DFT results

1. a-SiN:H (32 at.% Si, 38 at.% N and 30 at.% H, density 2.261 g/cm³): r2SCAN+rVV10 (remark: a learned potential made the glass) ε∞ 3.59, total static dielectric constant 6.32
2. a-Y–Lu–Hf–O (20.4 at.% Y, 10.4 at.% Lu, 7.7 at.% Hf and 61.5 at.% O): r2SCAN+rVV10 (remark: a learned potential made the glass) mean Born effective charge (BEC) on hafnium atoms 4.73 e, mean Born effective charge (BEC) on lutetium atoms 3.59 e, mean Born effective charge (BEC) on oxygen atoms -2.43 e, mean Born effective charge (BEC) on yttrium atoms 3.75 e